DFT results

Zr₃TiSe₂Te₆ in P2/m by LDA => N(E) within ~0.4 eV of EF 0.388 states/eV per atom
SrCa₂LaIr in P4/mmm by LDA => N(E) within ~0.2 eV of EF 0.712 states/eV per atom
Si₃Ge in C2/m by SOGGA11 => enthalpy of formation 0.02 eV/atom
Na₂CsNbO₄ in I4̄2m by GAM => enthalpy of formation -1.97 eV/atom